1. densified amorphous SiO2, one HF molecule, at one cell's bottleneck, in a ring of 10 Si and 10 O atoms, centred 1.78 Å from the nearest atom of the undisturbed glass, closest contact H to O 1.57 Å: rev-vdW-DF2 on r2SCAN+rVV10 geometries (remark: not checked against measurements; the glass is a bond-switching model) overall permeation barrier along the optimal minimum-energy path (MEP) through the glass, referenced to the isolated gas species 0.74 eV, energy barrier for diffusion along the easiest path through the glass (highest point minus lowest-energy site) 1.09 eV